Crystal; Space group; Case; Functional; Remark; Result; observed
Ge2N2O; Cmc21; (010) surface, 8.8 Å film; WC; doubtful: it includes the strain energy of another functional's geometry; surface energy per unit area 1.53 J m⁻²; -
LiBeP; P4/nmm; (100) slab, 3.6 Å slab; HSE06@PBE; -; calculated band gap E_g 2.50 eV; -
In4Ga2Se3S3; -; atomically thin sheet; PBE0@PBE; -; conduction band minimum below the vacuum level 3.98 eV; -
Cd2SSe; Pmn2_1; -; HSE06@PBE; -; calculated band gap E_g 1.75 eV; -
InGaAl2Sb4; Cm; (010) slab, 6.6 Å slab; HSE; -; E_vac − E_VBM 5.17 eV; -
Pb6S5Se; P-3m1; Cu_Pb center (site 3 of 3), 5.56% Cu doping; WC; doubtful; "total magnetic moment per cell 0.042 Bohr magnetons; maximum spin magnetic moment on a single atom 0.006 Bohr magnetons"; -
VN; P63mc; (11-20) surface, 8.9 Å film; BLYP; -; workfunction 3.53 eV; VN (Fm-3m): work function = 3.56 eV
CdZnO2; P3m1; (11-20) slab, 6.9 Å slab; PBE+D3(BJ); -; E_vac − E_VBM 5.85 eV; -
Pd4SnPbGe2; Cc; -; DFT-LDA; -; "D_calc 10.70 g/cc; nearest-neighbor distance averaged over all atoms 2.552 Å; unit cell dimension a 7.094 Å; b-axis lattice constant 12.54 Å; length of lattice vector c 7.197 Å; lattice angle β of the conventional cell 119.5 °"; -
open-framework Si (Si24); -; neutral Va_Si center (site 1 of 3), 36-atom supercell; SCC-DFTB (tight binding); doubtful: the moment doesn't fit the electron count, so bands are partly filled on this k-mesh; "total magnetic moment per cell 0.845 Bohr magnetons; maximum spin magnetic moment on a single atom 0.527 Bohr magnetons"; -
PtNiGeSi; Pmc2_1; -; GGA-PBEsol; -; DOS within ~0.2 eV of E_F 0.239 states/eV per atom; -
Ga5As4Sb; Imm2; (100) surface, 8.2 Å film; HSE06@PBE; -; E_vac − E_VBM 5.20 eV; -